First-principles data

[transition-state theory on r²SCAN+rVV10 (no better than guessing on published processes)] clean TiN(100) versus NH2/NH-terminated amorphous Si3N4 (4.3 and 4.3 nm⁻², respectively), initial uptake of RuO4 after the inhibitor pyrrole (100 Pa; a layer with a one-molecule gap in each cell wherever it stays), P_prec = 10 Pa (remark: this method missed its lab check on sticking probabilities; first steps on ideal surfaces, not a film's selectivity; one patch of a glass that a learned potential made; the limits are for a further step that takes 1 s or no time; the slab has a lower form; this approach missed its lab check on selectivity; uptake on Si3N4 is rough; uptake on TiN(100) may be too high): lower limit of log10 of the uptake rate on TiN(100) over that on Si3N4 (150 °C) = 7.5, lower limit of log10 of the uptake rate on TiN(100) over that on Si3N4 (250 °C) = 6.9, lower limit of log10 of the uptake rate on TiN(100) over that on Si3N4 (350 °C) = 6.4, upper limit of log10 of the uptake rate on TiN(100) over that on Si3N4 (150 °C) = 10.4, upper limit of log10 of the uptake rate on TiN(100) over that on Si3N4 (250 °C) = 9.2, upper limit of log10 of the uptake rate on TiN(100) over that on Si3N4 (350 °C) = 8.4